Ba2 O6 Ti1 Zr1 in #123
functional: RPBE
remark: doubtful
harmonic average of the effective mass of holes over crystal directions: 1.267 m_e

tetragonal barium peroxide in #139, -1% uniaxial deformation along [100]
functional: PBEsol
harmonic average of the effective mass of holes over crystal directions: 2.685 m_e
E(ε) − E(0): 0.583 meV per atom
applied uniaxial stress (σ > 0 for tension): -1.000 GPa

Al1 Ga5 Sb6 in #156
functional: r2SCAN
harmonic average of the effective mass of holes over crystal directions: 0.074 m_e

LaScO₃ (lanthanum scandate) in #167
functional: MS2
harmonic average of the effective mass of holes over crystal directions: 0.872 m_e

Al1 As2 B4 N3 in #8
functional: r2SCAN+D3(BJ)
harmonic average of the effective mass of holes over crystal directions: 0.478 m_e

Au2 Cd1 Cl6 Mn1 in #146
functional: PBE
remark: doubtful
harmonic average of the effective mass of holes over crystal directions: 1.486 m_e

K3 Nb2 O9 Ta1 in #38, +4.5% (100) biaxial strain, out-of-plane dimension fixed
functional: r2SCAN
remark: doubtful
harmonic average of the effective mass of holes over crystal directions: 1.776 m_e

Cd1 Mg1 S4 Zn2 in #156
functional: PBE
harmonic average of the effective mass of holes over crystal directions: 0.526 m_e
shear modulus (VRH average): 23.01 GPa
E_Hill: 61.25 GPa
elastic constant C11: 91.21 GPa
elastic constant C12: 45.51 GPa